Computed values

A neutral Si vacancy (site 1 of 2) in Cu2Si (space group P-62m) (27-atom cell) was studied in r²SCAN+D4, where its D(E) averaged from about 0.4 eV below to about 0.4 eV above E$_F$ equals 0.245 states/eV per atom. Si substituting for Mn in Cu2Sb-type MnAlGe (space group P4/nmm) (12.5% Si) was studied in AM05, where its D(E) averaged from about 0.4 eV below to about 0.4 eV above E$_F$ equals 0.558 states/eV per atom, its spin polarisation in the vicinity of the Fermi level equals -28.69 %, its cell spin magnetic moment equals 10.52 μ_B and its maximum local spin moment equals 1.943 μ_B. Within r²SCAN, a neutral molybdenum vacancy (site 2 of 4) in Mo$_4$C$_3$ (space group R3m) (supercell size: 28 atoms) (remark: doubtful: the average over energy may be far from the value at the Fermi level itself, and can even change the other way) is found to have a D(E) averaged from about 0.4 eV below to about 0.4 eV above E$_F$ of 0.446 states/eV per atom. A neutral scandium vacancy in Sc$_3$CuZn$_3$Si$_2$ (space group P31m) (supercell size: 27 atoms) was studied in HSE, where its D(E) averaged from about 0.4 eV below to about 0.4 eV above E$_F$ equals 0.279 states/eV per atom. Within M06-SX, A15 Nb$_3$Te is found to have a D(E) averaged from about 0.4 eV below to about 0.4 eV above E$_F$ of 0.377 states/eV per atom. Within mBEEF, V$_4$W$_3$ (space group C2/m) is found to have a D(E) averaged from about 0.4 eV below to about 0.4 eV above E$_F$ of 1.001 states/eV per atom. Within GGA-PBEsol, Ba$_2$Pt$_3$Ga (space group Pmm2) is found to have a D(E) averaged from about 0.4 eV below to about 0.4 eV above E$_F$ of 0.519 states/eV per atom. A neutral Al vacancy (site 2 of 6) in Ru3CuAl6 (space group Amm2) (30-atom cell) was studied in HSEsol, where its D(E) averaged from about 0.4 eV below to about 0.4 eV above E$_F$ equals 0.272 states/eV per atom. A substitutional lead impurity at the gallium site in Zr$_4$GaAl (space group P4/mcc) (1 in every 4 substituted) was studied in r²SCAN+SOC, where its D(E) averaged from about 0.4 eV below to about 0.4 eV above E$_F$ equals 0.961 states/eV per atom. Nb$_2$RuAl$_3$ (space group P6$_3$/mmc) was studied in MGGAC, where its D(E) averaged from about 0.4 eV below to about 0.4 eV above E$_F$ equals 0.610 states/eV per atom. A substitutional platinum impurity at the copper site (site 1 of 2) in Cu$_3$SbS$_4$ (space group Pmn2$_1$) (1 in every 12 substituted) was studied in HSE, where its D(E) averaged from about 0.4 eV below to about 0.4 eV above E$_F$ equals 0.136 states/eV per atom. Within HSE, InSn3Te4 (space group P4/mmm) is found to have a D(E) averaged from about 0.4 eV below to about 0.4 eV above E$_F$ of 0.211 states/eV per atom. Within r²SCAN+SOC, a neutral germanium interstitial in GeSi$_3$C$_3$Sn (space group P3m1) (supercell size: 48 atoms) (remark: doubtful: the cells may differ in a second way, such as a distortion that only some of them made, so their differences needn't come from the stated change) is found to have a D(E) averaged from about 0.4 eV below to about 0.4 eV above E$_F$ of 0.103 states/eV per atom. A neutral oxygen vacancy (next to 4 Bi) in BaBi$_4$O$_6$Cl$_2$ (space group I4/mmm) (supercell size: 26 atoms) was studied in r²SCAN, where its D(E) averaged from about 0.4 eV below to about 0.4 eV above E$_F$ equals 0.133 states/eV per atom. A substitutional platinum impurity at the nickel site in Fe$_2$NiGa (space group P4/mmm) (25% Pt doping) was studied in GGA-PBEsol, where its D(E) averaged from about 0.4 eV below to about 0.4 eV above E$_F$ equals 0.756 states/eV per atom, its spin polarisation in the vicinity of the Fermi level equals -47.77 %, its cell spin magnetic moment equals 19.73 μ_B and its maximum local spin moment equals 2.414 μ_B. HfTaC$_2$ (space group R$\bar{3}$m) was studied in rev-vdW-DF2, where its D(E) averaged from about 0.4 eV below to about 0.4 eV above E$_F$ equals 0.268 states/eV per atom.